First-principles data

Compound & Case & Method & Remark & Reaction threshold energy from thermochemistry at 0 K [eV] \\
\hline
gas-phase ion-pair formation e⁻ + (SiMe2OMe)2O → CH3OSi(CH3)2OSi(CH3)2OCH2⁺ (rearranged) + H⁻ + e⁻ & parent molecule: 1,3-dimethoxytetramethyldisiloxane & B2GP-PLYP-D3(BJ)//ωB97X-D3(BJ) & not checked against measurements & 9.23 \\
the gas-phase dissociative electron attachment e⁻ + Zr(OH) → Zr⁻ + OH & - & PBE0-D3(BJ)//ωB97X-D3(BJ) & not checked against measurements; an atom's spin-orbit lowering may be too small & 4.54 \\
gas-phase dissociative ionization e⁻ + Se(OH)(OEt) → Se(OH)⁺ + OEt + 2 e⁻ & - & PBE0-D3(BJ)//ωB97X-D3(BJ) & not checked against measurements; a structure keeps a stray imaginary mode & 11.38 \\
gas-phase ion-pair formation e⁻ + RuCpH(CO)2 → RuCpH(CO)⁻ + CO⁺ + e⁻ & - & B2GP-PLYP-D3(BJ)//ωB97X-D3(BJ) & not checked against measurements & 15.16 \\
gas-phase dissociative electron attachment e⁻ + MeNHNH2 → NHMe⁻ + NH2 & parent molecule: methylhydrazine & PBE0-D3(BJ)//ωB97X-D3(BJ) & not checked against measurements & 2.35 \\
electron-induced dipolar dissociation of gaseous SnF$_{3}$(OH) into SnF$_{3}$⁺ and OH⁻ & - & CCSD(T)//ωB97X-D3(BJ) & not checked against measurements & 12.09 \\
the gas-phase ion-pair formation e⁻ + Al(iPr)3 → Al(iPr)2⁺ + iPr⁻ + e⁻ & - & ωB97M-V//ωB97X-D3(BJ) & not checked against measurements & 9.21 \\
formation of a rearranged SiCl$_{3}$SiHCl⁺ ion via e⁻ + Si$_{2}$HCl$_{5}$ → SiCl$_{3}$SiHCl⁺ + Cl + 2e⁻ in the gas phase & parent molecule: pentachlorodisilane & B2GP-PLYP-D3(BJ)//ωB97X-D3(BJ) & not checked against measurements & 12.07 \\
gas-phase ion-pair formation e⁻ + EtNH2 → CH3CHNH2⁺ + H⁻ + e⁻ & parent molecule: ethylamine & CCSD(T)//ωB97X-D3(BJ) & not checked against measurements & 8.84 \\
H⁻ production by DEA to gas-phase PH$_{2}$(NH$_{2}$) with PH(NH$_{2}$) as the neutral fragment & - & B2GP-PLYP-D3(BJ)//ωB97X-D3(BJ) & not checked against measurements; a structure keeps a stray imaginary mode & 2.57 \\
the gas-phase dissociative electron attachment e⁻ + Si(NEt2)(OMe)3 → Si(NEt2)(OMe)2⁻ + OCH3 & - & ωB97M-V//ωB97X-D3(BJ) & not checked against measurements & 3.87 \\
F⁻ production by DEA to gas-phase InF$_{2}$ with InF as the neutral fragment & - & B2GP-PLYP-D3(BJ)//ωB97X-D3(BJ) & not checked against measurements & -0.90 \\
the gas-phase ion-pair formation e⁻ + WCl5(OEt) → WCl5⁻ + OEt⁺ (rearranged) + e⁻ & - & B2GP-PLYP-D3(BJ)//ωB97X-D3(BJ) & not checked against measurements & 6.15 \\
gas-phase dissociative ionization e⁻ + RuCpMe(CO)2 → RuCpMe(CO)⁺ + CO + 2 e⁻ & - & ωB97M-V//ωB97X-D3(BJ) & not checked against measurements & 9.15 \\
gas-phase ion-pair formation e⁻ + Si(OMe)3(OAc) → Si(OMe)3⁺ + OAc⁻ + e⁻ & - & ωB97M-V//ωB97X-D3(BJ) & not checked against measurements & 8.27 \\
gas-phase dissociative ionization e⁻ + Zr(NMe2)(OH)3 → Zr(NMe2)(OH)2 + OH⁺ + 2 e⁻ & - & ωB97M-V//ωB97X-D3(BJ) & not checked against measurements & 18.33 \\